Compound & Symmetry & System & Theory & Remark & Average electron effective mass [m_e] & experiment \\
\hline
Ga2InP3 (gallium indium phosphide) & #156 & (0001) biaxial strain, ε∥ = -2.25%, ε⊥ = 0 & optB88-vdW & - & 0.10 & - \\
TiO2 (titanium oxide) & #137 & lattice parameters set to HfO2 values & LDA+U & - & 0.82 & unstrained TiO2 (anatase, I41/amd): electron mass = 1 m_e (approximate) \\
InGa2AlO6 (indium gallium aluminum oxide) & #146 & - & DFT (LDA) & - & 0.24 & - \\
InAl2As3 & Cm & - & DFT-PBE & - & 0.08 & - \\
MgZnO2 & Pmn21 & +3% uniaxial strain along [010], other dimensions held & DFT-PBE & - & 0.27 & - \\
Ga2AlPAs2 & #156 & - & PW91 & - & 0.07 & - \\
AlTaO4 (aluminum tantalum oxide) & #115 & - & DFT-PBEsol & doubtful & 0.79 & - \\
GeSi3O8 & C2 & - & PBEsol+U & - & 0.69 & - \\
YSc2In2N5 (yttrium scandium indium nitride) & #44 & +2% biaxial strain parallel to (001) & DFT-PBEsol & - & 0.28 & - \\
Ca2TiSiO6 & P4/mmm & - & DFT-PBE & - & 0.54 & - \\
HfGe2SiO8 & #47 & under uniaxial strain of +1.5% in the [001] direction & DFT (LDA) & - & 0.33 & - \\
ZrMo2O8 (zirconium molybdenum oxide) & - & 2D sheet, biaxial in-plane strain ε = +0.5% & DFT-PBE & - & 0.66 & - \\